Simulation summary

ωB97X-D3(BJ) gives the homogeneous gas-phase protolytic reaction between Al(CH3)(OH)Cl and H2O producing Al(OH)2Cl and CH4 a Al-C distance (reacting bond in the first reactant) of 1.93 Å, a Al-C Mayer bond order (reacting bond in the first reactant) of 1.13, a Hirshfeld charge on the Al in the first reactant of 0.61 e, a H-O distance (reacting bond in the second reactant) of 0.96 Å and a H-O Mayer bond order (reacting bond in the second reactant) of 1.00.